Simulation summary

## amorphous HfO2 with 6.7 OH per nm², reaction [C4H10N]* + HfCl4 → Cl* + [C4H10N]HfCl3 at a full inhibitor layer of butylamine (bound by BuNH2 + OH* → C4H10N* + H2O; 4.2 per nm²), 1.19 nm² cell, gas at 10 Pa
transition-state theory on r²SCAN+rVV10 results
remark: not checked against measurements; one patch of a glass that a learned potential made; with estimated vibrations
lg(r_net / s⁻¹) per site, competing pathways excluded, T = 150 °C: -2.1
lg(r_net / s⁻¹) per site, competing pathways excluded, T = 250 °C: -2.0
lg(r_net / s⁻¹) per site, competing pathways excluded, T = 350 °C: -1.8

## a-SiO2 with 4.1 F/nm², bis(ethylbenzene)molybdenum adsorbed, lateral cell area: 1.45 nm²
r²SCAN+rVV10 results
remark: one patch of a glass that a learned potential made; the slab has a lower form
shortest hydrogen–fluorine distance, from the molecule to the surface: 2.52 Å
total Bader charge of the adsorbed molecule: 0.05 e

## bare TiN(100) surface, reaction [C11H19O2]* + Ru(tmm)(CO)3 → [C11H19O2]Ru(tmm)(CO)2* + CO (Ru(tmm)(CO)3 = tricarbonyl(trimethylenemethane)ruthenium) at a full inhibitor layer of 2,2,6,6-tetramethyl-3,5-heptanedione (enol) (bound by Hthd → C11H19O2* + ½ H2; 1.7 per nm²), less one molecule per cell,, A = 1.78 nm², P = 10 Pa
transition-state theory on optB88-vdW//r²SCAN+rVV10 results
remark: not checked against measurements; a lower path may exist; a structure isn't fully relaxed; from a constrained structure, not a true saddle; its electronic state is in doubt; the final products' energy is unknown; with estimated vibrations
lg(r_net / s⁻¹) per site, competing pathways excluded, T = 150 °C: -33.5
lg(r_net / s⁻¹) per site, competing pathways excluded, T = 250 °C: -27.0
lg(r_net / s⁻¹) per site, competing pathways excluded, T = 350 °C: -23.1

## pristine Ru(10-10), reaction MoO2Cl2 → MoO2Cl* + Cl* at a full inhibitor layer of aniline (bound by aniline → C6H6N* + ½ H2; 3.3 per nm²), A = 0.92 nm², P = 10 Pa
transition-state theory on r²SCAN+rVV10 results
remark: not checked against measurements; an unconfirmed saddle; r2SCAN+rVV10's magnetism here may be an artefact; the inhibitors move aside, over an unknown barrier; with estimated vibrations
log10(ν / s⁻¹) of the reaction out of the adsorbed state at 400 °C: 13.2
log10 of the rate constant from the adsorbed state in s⁻¹ at 400 °C: 6.2

## pristine Cu(111), reaction [C7H7N]H* + Ru(EtCp)2 → [C7H7N]Ru(EtCp)* + EtCpH (Ru(EtCp)2 = bis(ethylcyclopentadienyl)ruthenium) at a full inhibitor layer of p-toluidine (bound by toluidine → C7H8N* + ½ H2; 4.0 per nm²), less one molecule per cell,, lateral cell area: 1.48 nm²
rev-vdW-DF2//r²SCAN+rVV10 results
remark: not checked against measurements
ΔE, separated reactants → separated products: 0.05 eV

## W(110) surface covered by half a monolayer of oxygen on triply coordinated sites in a (2×1) pattern, tricarbonyl(trimethylenemethane)ruthenium adsorbed on a full inhibitor layer of (dimethylamino)trimethylsilane (bound by SiMe3(NMe2) → SiC3H9* + C2H6N*; 1.2 per nm²), A = 1.70 nm², P = 10 Pa
transition-state theory on optB88-vdW//r²SCAN+rVV10 results
remark: not checked against measurements; the inhibitors move aside, over an unknown barrier; with estimated vibrations
log10 of the equilibrium fractional coverage of the molecular (non-dissociated) precursor state at 250 °C, ignoring its reactions: -11.5